Computed values

Crystal; Symmetry; Theory; Remark; Mixing energy relative to ZnO and CdO in the F-43m structure [meV per atom]
ordered Zn0.5Cd0.5O; P-4m2, No. 115; WC; doubtful: it includes the strain energy of another functional's geometry; 20.25